Calculations on hexagonal PdBaAs (P-6m2, No. 187) with PET-OMat-S (machine-learned potential) yield an atomic volume of 27 Å³/atom.